amorphous In-Ga-Zn-O (In:Ga:Zn = 5:1:6), O atom (of those within 4 Å) whose 1s level changes most at an O vacancy (charge 0) / r²SCAN with half a core hole (remark: such values missed their lab check; a learned potential made the glass; some sites may ionize in a larger cell; some sites include a lasting rearrangement of the glass) / centroid of the O K-edge absorption (over 528 to 548 eV, with 1 eV broadening, calibrated to ZnO's measured peak, highest of 15 sites): 538.96 eV / scatter (1σ) of the centroid of the O K-edge absorption (over 15 sites): 0.28 eV / shift of the onset of the O K-edge absorption (relative to the same atom without the defect, mean over 15 sites): -0.22 eV / shift of the onset of the O K-edge absorption (relative to the same atom without the defect, lowest of 15 sites): -0.60 eV / shift of the onset of the O K-edge absorption (relative to the same atom without the defect, highest of 15 sites): 0.53 eV / scatter (1σ) of the shift of the onset of the O K-edge absorption (over 15 sites): 0.34 eV
amorphous In-Ga-Zn-O (In:Ga:Zn = 3:1:2), hydroxyl's O at interstitial H (charge +1) / r²SCAN with a full core hole (remark: such values missed their lab check; a learned potential made the glass; some sites include a lasting rearrangement of the glass) / centroid of the O K-edge absorption (over 528 to 548 eV, with 1 eV broadening, calibrated to ZnO's measured peak, mean over 16 sites): 539.32 eV / centroid of the O K-edge absorption (over 528 to 548 eV, with 1 eV broadening, calibrated to ZnO's measured peak, lowest of 16 sites): 538.62 eV / centroid of the O K-edge absorption (over 528 to 548 eV, with 1 eV broadening, calibrated to ZnO's measured peak, highest of 16 sites): 539.70 eV / scatter (1σ) of the centroid of the O K-edge absorption (over 16 sites): 0.26 eV / centroid of the O K-edge absorption (over 528 to 548 eV, with 1 eV broadening, calibrated to ZnO's measured peak, mean over the 6 sites where it's bonded to 2 In and 1 Zn): 539.36 eV / centroid of the O K-edge absorption (over 528 to 548 eV, with 1 eV broadening, calibrated to ZnO's measured peak, mean over the 3 sites where it's bonded to 3 In): 539.17 eV
amorphous In-Ga-Zn-O (In:Ga:Zn = 5:1:3), O atom (of those within 4 Å) whose 1s level changes most at an O vacancy (charge +2) / r²SCAN with a full core hole (remark: such values missed their lab check; a learned potential made the glass; some sites aren't minima in HSE06; some sites include a lasting rearrangement of the glass) / centroid of the O K-edge absorption (over 528 to 548 eV, with 1 eV broadening, calibrated to ZnO's measured peak, mean over 16 sites): 538.36 eV / centroid of the O K-edge absorption (over 528 to 548 eV, with 1 eV broadening, calibrated to ZnO's measured peak, lowest of 16 sites): 537.89 eV / centroid of the O K-edge absorption (over 528 to 548 eV, with 1 eV broadening, calibrated to ZnO's measured peak, highest of 16 sites): 538.78 eV / scatter (1σ) of the centroid of the O K-edge absorption (over 16 sites): 0.28 eV / centroid of the O K-edge absorption (over 528 to 548 eV, with 1 eV broadening, calibrated to ZnO's measured peak, mean over the 3 sites where it's bonded to 2 In and 2 Zn): 538.45 eV / centroid of the O K-edge absorption (over 528 to 548 eV, with 1 eV broadening, calibrated to ZnO's measured peak, mean over the 4 sites where it's bonded to 3 In and 1 Zn): 538.17 eV
glassy Ga$_{2}$O$_{3}$, random O atom, free of defects / LAK with a full core hole on r²SCAN geometries (remark: such values missed their lab check; a learned potential made the glass) / centroid of the O K-edge absorption (over 528 to 548 eV, with 1 eV broadening, calibrated to ZnO's measured peak, mean over 32 sites): 538.93 eV / centroid of the O K-edge absorption (over 528 to 548 eV, with 1 eV broadening, calibrated to ZnO's measured peak, lowest of 32 sites): 538.44 eV / centroid of the O K-edge absorption (over 528 to 548 eV, with 1 eV broadening, calibrated to ZnO's measured peak, highest of 32 sites): 539.24 eV / scatter (1σ) of the centroid of the O K-edge absorption (over 32 sites): 0.19 eV / centroid of the O K-edge absorption (over 528 to 548 eV, with 1 eV broadening, calibrated to ZnO's measured peak, mean over the 28 sites where it's bonded to 3 Ga): 538.93 eV / centroid of the O K-edge absorption (over 528 to 548 eV, with 1 eV broadening, calibrated to ZnO's measured peak, mean over the 4 sites where it's bonded to 4 Ga): 538.89 eV
InGaZnO$_{4}$ (amorphous, low density, 4.75 g/cm³), O atom (of those within 4 Å) whose 1s level changes most at an O vacancy (charge 0) / r²SCAN with half a core hole (remark: such values missed their lab check; a learned potential made the glass; some sites aren't minima in HSE06; some sites include a lasting rearrangement of the glass) / centroid of the O K-edge absorption (over 528 to 548 eV, with 1 eV broadening, calibrated to ZnO's measured peak, mean over 15 sites): 538.63 eV / centroid of the O K-edge absorption (over 528 to 548 eV, with 1 eV broadening, calibrated to ZnO's measured peak, lowest of 15 sites): 538.13 eV / centroid of the O K-edge absorption (over 528 to 548 eV, with 1 eV broadening, calibrated to ZnO's measured peak, highest of 15 sites): 539.23 eV / scatter (1σ) of the centroid of the O K-edge absorption (over 15 sites): 0.25 eV / centroid of the O K-edge absorption (over 528 to 548 eV, with 1 eV broadening, calibrated to ZnO's measured peak, mean over the 3 sites where it's bonded to 2 In and 1 Ga): 538.67 eV / centroid of the O K-edge absorption (over 528 to 548 eV, with 1 eV broadening, calibrated to ZnO's measured peak, mean over the 4 sites where it's bonded to 1 In, 1 Ga and 1 Zn): 538.71 eV
glassy In$_{2}$O$_{3}$, O atom (of those within 4 Å) whose 1s level changes most at an O vacancy (charge +2) / r²SCAN with half a core hole (remark: such values missed their lab check; a learned potential made the glass; some sites aren't minima in HSE06; some sites include a lasting rearrangement of the glass) / centroid of the O K-edge absorption (over 528 to 548 eV, with 1 eV broadening, calibrated to ZnO's measured peak, mean over 16 sites): 538.19 eV / centroid of the O K-edge absorption (over 528 to 548 eV, with 1 eV broadening, calibrated to ZnO's measured peak, lowest of 16 sites): 537.69 eV / centroid of the O K-edge absorption (over 528 to 548 eV, with 1 eV broadening, calibrated to ZnO's measured peak, highest of 16 sites): 538.63 eV / scatter (1σ) of the centroid of the O K-edge absorption (over 16 sites): 0.22 eV / centroid of the O K-edge absorption (over 528 to 548 eV, with 1 eV broadening, calibrated to ZnO's measured peak, mean over the 9 sites where it's bonded to 3 In): 538.26 eV / centroid of the O K-edge absorption (over 528 to 548 eV, with 1 eV broadening, calibrated to ZnO's measured peak, mean over the 7 sites where it's bonded to 4 In): 538.10 eV
amorphous In-Ga-Zn-O (In:Ga:Zn = 2:1:2), hydroxyl's O at interstitial H (charge +1) / r²SCAN with half a core hole (remark: such values missed their lab check; a learned potential made the glass; some sites aren't minima in HSE06; some sites include a lasting rearrangement of the glass) / centroid of the O K-edge absorption (over 528 to 548 eV, with 1 eV broadening, calibrated to ZnO's measured peak, mean over 14 sites): 540.01 eV / centroid of the O K-edge absorption (over 528 to 548 eV, with 1 eV broadening, calibrated to ZnO's measured peak, lowest of 14 sites): 539.65 eV / centroid of the O K-edge absorption (over 528 to 548 eV, with 1 eV broadening, calibrated to ZnO's measured peak, highest of 14 sites): 540.54 eV / scatter (1σ) of the centroid of the O K-edge absorption (over 14 sites): 0.31 eV / centroid of the O K-edge absorption (over 528 to 548 eV, with 1 eV broadening, calibrated to ZnO's measured peak, mean over the 3 sites where it's bonded to 2 In and 1 Zn): 540.03 eV / centroid of the O K-edge absorption (over 528 to 548 eV, with 1 eV broadening, calibrated to ZnO's measured peak, mean over the 3 sites where it's bonded to 1 In and 1 Zn): 540.06 eV
indium gallium oxide (amorphous, 1 In per 1 Ga), O atom (of those within 4 Å) whose 1s level changes most at an O vacancy (charge +2) / LAK with a full core hole on r²SCAN geometries (remark: such values missed their lab check; a learned potential made the glass; some sites include a lasting rearrangement of the glass) / centroid of the O K-edge absorption (over 528 to 548 eV, with 1 eV broadening, calibrated to ZnO's measured peak, mean over 16 sites): 538.50 eV / centroid of the O K-edge absorption (over 528 to 548 eV, with 1 eV broadening, calibrated to ZnO's measured peak, lowest of 16 sites): 538.03 eV / centroid of the O K-edge absorption (over 528 to 548 eV, with 1 eV broadening, calibrated to ZnO's measured peak, highest of 16 sites): 539.22 eV / scatter (1σ) of the centroid of the O K-edge absorption (over 16 sites): 0.31 eV / centroid of the O K-edge absorption (over 528 to 548 eV, with 1 eV broadening, calibrated to ZnO's measured peak, mean over the 4 sites where it's bonded to 2 In and 1 Ga): 538.38 eV / centroid of the O K-edge absorption (over 528 to 548 eV, with 1 eV broadening, calibrated to ZnO's measured peak, mean over the 6 sites where it's bonded to 1 In and 2 Ga): 538.78 eV